DFT results

DFT-r2SCAN run on YNb2Al4 (I4/mmm) finished: ΔEf = -0.49 eV/atom